First-principles data

crystal; space group; system; theory; remark; result
TiRh₃ intermetallic; Pm-3m, no. 221; Mg_Rh, 1 in 24; r2SCAN meta-GGA; -; DOS near EF (about ±0.4 eV) 0.834 states/eV per atom
Ti₄Cu₃Al intermetallic; P4mm, no. 99; V_Ti⁰ (site 3 of 4), 32-atom cell; r2SCAN+D3(BJ)-ATM; -; DOS near EF (about ±0.4 eV) 0.607 states/eV per atom
Hf4Zr4CN7; Cm; neutral Zr vacancy (site 3 of 4), 48-atom cell, from the pure elements; r2SCAN meta-GGA; -; defect formation energy 2.5 eV
SrCaIr₂In₈ intermetallic; Pmm2, no. 25; -; r2SCAN+rVV10; doubtful: it includes the strain energy of another functional's geometry; E_f -0.5 eV per atom
Y5Sc3As8; R-3m; neutral As vacancy (next to 3 Sc and 3 Y), 32-atom cell, from the pure elements; MS1; doubtful: it includes the strain energy of another functional's geometry; defect formation energy 3.2 eV
LiSnAs; R-3m; neutral Sn-on-Li antisite, 24-atom cell; r2SCAN meta-GGA; -; "mean radial shift ⟨Δr⟩ of the defect's first neighbours (negative if inward) 0.073 Å; largest displacement of a host atom 0.275 Å"
Rb₂HOBr(010) surface; P2₁/m, no. 11; 11.0 Å film; DFT (PBEsol); -; IP 4.5 eV
barium strontium manganese oxide (BaSrMnO₄); I4mm, no. 107; La_Sr, 1 in 4; HSE06 hybrid DFT; doubtful: it includes the strain energy of another functional's geometry; energy of substitution -2.4 eV
ordered GaSe₀.₇₅S₀.₂₅; Cm, no. 8; two-dimensional (2D) nanosheet, 1 layer; r2SCAN meta-GGA; doubtful; IP 6.2 eV
HfSeTe; Cm; -; rVV10; -; DOS near EF (about ±0.2 eV) 0.185 states/eV per atom
manganese gallium germanide (MnGaGe); P4/nmm, no. 129; Si_Ga, 1 in 8; HSE06 hybrid DFT; -; "DOS near EF (about ±0.4 eV) 0.292 states/eV per atom; spin polarisation near the Fermi level -7.85 %; total spin moment per cell 30.56 μB; largest local magnetic moment (spin contribution) 4.033 μB"
B5P2AsSb2; C2; (100) surface, 7.7 Å film; SCAN; doubtful: it includes the strain energy of another functional's geometry; specific surface energy 1.9 J m-2